DFT results

Formula & Case & Method & Remark & Work of cleaving inside the CoSi, leaving its interfacial layer attached [J/m²] \\
\hline
the coincidence interface of B20 CoSi(001) with Ti-terminated TiN(111) & matched at 6:15 surface cells, rotated by 0°, TiN strained by 1.5% and -2.4% & PBEsol & not checked against measurements; an idealized interface; the interface was relaxed in a higher electronic state; its electronic or magnetic state is unsure & 3.63 \\
coincidence interface of B20 CoSi(001) with two sheets of graphene & matched at 4:15 surface cells, rotated by 15°, graphene strained by 0.8% and -3% & r²SCAN & not checked against measurements; an idealized interface; the interface was relaxed in a higher electronic state; its electronic or magnetic state is unsure & 3.28 \\